When the nitrogen–hydrogen complex (N_O–H_i) in monoclinic hafnia (O site surrounded by 3 Hf atoms averaging 2.08 Å away, m_tot(q = +1) = 1 μB, m_tot(q = 0) = 0 μB) is calculated with HISS (remark: one charge is never the lowest (negative U); such values missed their lab check), the Franck–Condon shift d_FC in charge state +1, from the geometry of charge state 0 is 1.34 eV, the Huang–Rhys S of the final charge state +1 after a vertical transition at the geometry of charge state 0 is 37, the effective harmonic phonon energy of the q = +1 potential energy curve in the +1/0 configuration coordinate diagram is 31 meV, the Franck–Condon shift d_FC in charge state 0, from the geometry of charge state +1 is 1.50 eV, the Huang–Rhys S of the final charge state 0 after a vertical transition at the geometry of charge state +1 is 37 and the effective harmonic phonon energy of the q = 0 potential energy curve in the +1/0 configuration coordinate diagram is 36 meV.
When the gas-phase protolysis Ti(N(CH3)2)4 + CH3OH → Ti(N(CH3)2)3(CH3O) + HN(CH3)2 is calculated with ωB97X-D3(BJ), the entropy of reaction at 298 K and 1 bar is 27.3 J/(mol K) and the zero-point energy difference (products minus reactants) is 3.0 kJ/mol.
We ran r²SCAN+rVV10//rev-vdW-DF2 on the decomposition of surface-bound CH3CH(CH3)OH to surface-bound CH3CH(CH2)OH and hydrogen adatom on Ni(111) (remark: not checked against measurements) and found that its reaction energy with each species adsorbed separately is 0.12 eV.
We ran LAK ΔSCF on r²SCAN geometries on a Ga atom (with a share of the trapped electrons; neighbours O at 1.86, 1.88 and 1.94 Å; nearest metal In at 2.66 Å; 1.47 Å from the defect) at an O vacancy (charge 0; the missing O was bonded to 3 In and 1 Ga; nearest metals Ga at 1.5 Å, In at 1.8 Å, In at 2.4 Å, In at 3.3 Å and Ga at 3.3 Å) in amorphous InGaO_x (In/Ga = 3/1) (remark: not checked against measurements; a learned potential made the glass) and found that its Ga 2p core-level binding energy shift relative to the Ga average in the defect-free film is -0.39 eV.